Crystal  Case  Theory  Remark  Product bond length r(Zr–O) for the newly formed bond [Å]
α-cristobalite SiO2(101) at a hydroxyl coverage of 4.9 nm⁻² (one OH per silanol Si)  reaction Mg-O-H* + Zr(NMe2)4 → Mg-O-Zr(NMe2)3* + HNMe2 (next cycle's ligand exchange; following O-H* + MgCp2 → O-Mg(C5H5)* + CpH and then O-Mg(C5H5)* + H2O → O-Mg(OH)* + CpH; the grafted Mg is bonded to two O and one OH of the surface), 1.63 nm² cell  r2SCAN+rVV10  the starting surface has a lower form  1.90
(-111) surface of monoclinic HfO2, hydroxylated with 2.3 terminal and 2.3 bridging OH per nm²  reaction O-H* + ZrI4 → O-ZrI3* + HI (first ligand exchange), 1.31 nm² cell  r2SCAN+rVV10  other bonds change too  1.97